Task: estimate the r²SCAN+U shifted to the HSE06 gap result for Ba2CrSnO6 in I4/mmm.
Answer: absorption coefficient at 589 nm from direct transitions 0.00 per μm and limiting efficiency of a 0.5-micrometre-thick solar cell based on the direct absorption spectrum 9.7 %

Q: What does r²SCAN shifted to the HSE06 gap give for PbNiScLi in F-43m?
A: The absorption coefficient at 589 nm from direct transitions is 56 per μm and the limiting efficiency of a 0.5-micrometre-thick solar cell based on the direct absorption spectrum is 9.5 %.

Q: What does r²SCAN+rVV10 shifted to the HSE06 gap give for Ba4O3 in P-43m?
A: The absorption coefficient at 589 nm from direct transitions is 20 per μm and the limiting efficiency of a 0.5-micrometre-thick solar cell based on the direct absorption spectrum is 10.9 %.

Q: What does r²SCAN shifted to the HSE06 gap give for Ra2PmRuO6 in Fm-3m?
A: The absorption coefficient at 589 nm from direct transitions is 0.00 per μm and the limiting efficiency of a 0.5-micrometre-thick solar cell based on the direct absorption spectrum is 6.7 %.

Task: estimate the r²SCAN+rVV10 shifted to the HSE06 gap result for KTaBr6 in F-43m.
Answer: absorption coefficient at 589 nm from direct transitions 0.00 per μm and limiting efficiency of a 0.5-micrometre-thick solar cell based on the direct absorption spectrum 6.5 %

Q: What does r²SCAN shifted to the HSE06 gap give for MoSeI in F-43m?
A: The absorption coefficient at 589 nm from direct transitions is 1.8 per μm and the limiting efficiency of a 0.5-micrometre-thick solar cell based on the direct absorption spectrum is 18.8 %.

Task: estimate the r²SCAN shifted to the HSE06 gap result for GaPdTiLi in F-43m.
Answer: absorption coefficient at 589 nm from direct transitions 95 per μm and limiting efficiency of a 0.5-micrometre-thick solar cell based on the direct absorption spectrum 17.7 %

Q: What does r²SCAN shifted to the HSE06 gap give for InAuGdLi in F-43m?
A: The absorption coefficient at 589 nm from direct transitions is 73 per μm and the limiting efficiency of a 0.5-micrometre-thick solar cell based on the direct absorption spectrum is 1.1 %.

Task: estimate the r²SCAN shifted to the HSE06 gap result for half-Heusler RhTiSb.
Answer: absorption coefficient at 589 nm from direct transitions 0.00 per μm and limiting efficiency of a 0.5-micrometre-thick solar cell based on the direct absorption spectrum 8.0 %

Task: estimate the r²SCAN+rVV10 shifted to the HSE06 gap result for Tl3TeF in Pm-3m.
Answer: absorption coefficient at 589 nm from direct transitions 53 per μm and limiting efficiency of a 0.5-micrometre-thick solar cell based on the direct absorption spectrum 5.1 %

Task: estimate the r²SCAN+rVV10 shifted to the HSE06 gap result for inverse perovskite Sr3SbN.
Answer: absorption coefficient at 589 nm from direct transitions 6.7 per μm and limiting efficiency of a 0.5-micrometre-thick solar cell based on the direct absorption spectrum 25.0 %

Q: What does r²SCAN shifted to the HSE06 gap give for Ba2ScVO6 in Fm-3m?
A: The absorption coefficient at 589 nm from direct transitions is 0.00 per μm and the limiting efficiency of a 0.5-micrometre-thick solar cell based on the direct absorption spectrum is 4.8 %.

Task: estimate the r²SCAN+U shifted to the HSE06 gap result for VGaF3 in Pm-3m.
Answer: absorption coefficient at 589 nm from direct transitions 0.54 per μm and limiting efficiency of a 0.5-micrometre-thick solar cell based on the direct absorption spectrum 14.4 %

Q: What does r²SCAN+rVV10 shifted to the HSE06 gap give for PdPmSb in F-43m?
A: The absorption coefficient at 589 nm from direct transitions is 45 per μm and the limiting efficiency of a 0.5-micrometre-thick solar cell based on the direct absorption spectrum is 5.9 %.

Task: estimate the r²SCAN shifted to the HSE06 gap result for Ra2CmRuO6 in Fm-3m.
Answer: absorption coefficient at 589 nm from direct transitions 17 per μm and limiting efficiency of a 0.5-micrometre-thick solar cell based on the direct absorption spectrum 23.7 %

Q: What does r²SCAN+rVV10 shifted to the HSE06 gap give for K2SBr6 in Fm-3m?
A: The absorption coefficient at 589 nm from direct transitions is 0.00 per μm and the limiting efficiency of a 0.5-micrometre-thick solar cell based on the direct absorption spectrum is 13.3 %.